Simulation summary

Y2InN3 (P-3m1, trigonal), uniaxial strain ε = -2% along [0001] | DFT-PBE | volume 14 Å³/atom